Calculated properties

compound & space group & case & method & remark & segregation energy (on the lowest site in or beside the fault, negative if bound, from the side of the polar fault on which the guest's energy is lower) [eV] \\
\hline
silicon carbide (SiC) & P6$_{3}$mc & Cu interstitial at a 1SSF(4,2) on (0001), 6H polytype, Zhdanov numbers counted towards the Si face, charge +1 & HSE06 on r2SCAN geometries & not checked against measurements & -0.002 \\